{"compound": "cubic BaZrO3", "space_group": "Pm-3m", "system": "on the lattice of PbZrO3", "method": "GW (G0W0@PBE)", "theoretical minimum direct band gap [eV]": 4.933, "experiment": "unstrained BaZrO3 (cubic perovskite, Pm-3m): smallest direct gap = 5.3 eV (Gamma-Gamma)"}
{"compound": "ScTi3N4", "space_group": "Pm-3m", "system": "+2% biaxial strain in the (001) plane", "method": "GFN1-xTB (tight binding)", "V/N [Å³ per atom]": 9.5}